DFT results

Q: What does GFN1-xTB (tight binding) give for a neutral Si-on-C antisite (site 1 of 3) in Si3C [P3m1] (36-atom cell)?
A: The density of states within about 0.4 eV of the Fermi level is 0.126 states/eV per atom.

Task: estimate the DFT (PBE) result for the (11-20) surface of Cd5S2SeTe2 [R3m] (8.7 Å film).
Answer: electron affinity 3.89 eV

Q: What does DFT (PBEsol) give for the (11-20) face of AlB2-type MoB2 (6.0 Å thick film)?
A: The density of states within about 0.2 eV of the Fermi level is 0.533 states/eV per atom.

Q: What does DFT (PBEsol) give for the V_Ga^0 defect in Ag2InGaSe4 [C2, #5] ((110) biaxial strain ε = +2.4%, 32-atom cell, relative to the pure elements)?
A: The formation energy is 3.44 eV.

Q: What does vdW-DF-C09 give for a 2D sheet of NbMoS4 [Cm, #8] (3 monolayers)?
A: The work function is 6.22 eV.

Q: What does DFT (PBEsol) give for the Al_Si defect (site 1 of 3) in Ge3Si3N8 [Pm, #6] (sublattice concentration 1/6)?
A: The lattice constant a is 7.855 Å, the lattice constant b is 3.003 Å, the lattice constant c is 7.874 Å, the mean distance from the doped site to its 4 nearest neighbours is 1.851 Å and the change in volume per atom is 1.636 %.

Task: estimate the DFT (PBEsol) result for PdNiGeSi [P2_1/m, #11].
Answer: shortest distance between two atoms 2.335 Å

Q: What does LAK give for the Fe_Cd defect in CdCr2S4 [I4_1/amd, #141] (sublattice concentration 1/4)?
A: The net spin moment of the cell is 28 μB and the largest spin moment on one atom is 3.472 μB.

Q: What does PBE+D3(BJ) give for a 2D sheet of P-AuBr (2 monolayers)?
A: The ionization energy is 5.29 eV.

Q: What does DFT-LDA give for the (111) surface of antifluorite Li2Te [Fm-3m] (7.4 Å film)?
A: The computed band gap is 3.13 eV.

Q: What does DFT (PBE) give for the (10-10) face of dhcp Al (7.4 Å thick film)?
A: The surface energy is 0.84 J/m2.
In the lab, Al (fcc, Fm-3m) shows a mean surface energy of 1.169 J/m² (polycrystal, ultrasonic measurement).

Task: estimate the PET-OMat-S (machine-learned potential) result for the Sn_Pb defect in litharge (PbO) (sublattice concentration 1/16) (remark: doubtful: it includes the strain energy of another functional's geometry).
Answer: substitution energy -0.41 eV

Q: What does DFT (PBEsol) give for the (001) face of NbS2 [I4_1/amd, #141] (4.8 Å thick film) (remark: doubtful)?
A: The density of states within about 0.2 eV of the Fermi level is 0.430 states/eV per atom.

Task: estimate the r2SCAN+D3(BJ)-ATM result for Ta12S12AsSe11 [P31m, #157] (remark: doubtful).
Answer: density of states within about 0.4 eV of the Fermi level 0.634 states/eV per atom

Q: What does PET-MAD-S 1.6 (machine-learned potential) give for the In_i^0 defect in AgInSeTe [I2_12_12_1, #24] (32-atom host supercell, chemical potentials taken from the elemental phases)?
A: The formation energy is 1.19 eV.

Q: What does r2SCAN meta-GGA give for ZrSc5VTe2 [Amm2, #38]?
A: The volume is 22.7 Å³/atom.